{"formula": "Ag3Cu2Zr", "sg": "Imm2", "xc": "DFT (r2SCAN)", "formation energy from the elements [eV/atom]": 0.01}
{"formula": "Co4AlNb", "sg": "Pmma", "case": "periodic 2/2 multilayer", "xc": "PET-OMat-S (machine-learned potential)", "bulk modulus B0 [GPa]": 184}
{"formula": "GaZn2Rh", "sg": "P21/m", "xc": "PET-OMAD-S (machine-learned potential)", "V/N [Å³/atom]": 13.8}
{"formula": "CuPtW", "sg": "P4/nmm", "xc": "DFT (r2SCAN)", "V/N [Å³/atom]": 14.2}